{"compound": "B-type yttrium sesquioxide", "method": "r²SCAN", "effective electron mass at 39° to the a direction [m0]": 0.90, "electron m* (∥ b) [m0]": 1.7, "electron effective mass in a direction tilted 39 degrees from the perpendicular to the ab plane [m0]": 1.7}
{"compound": "CaFeIrP2", "space_group": "I-4m2", "method": "r²SCAN", "Fe–P nearest-neighbor distance [Å]": 2.32, "Ir–P nearest-neighbor distance [Å]": 2.32, "Ca–P nearest-neighbor distance [Å]": 3.11}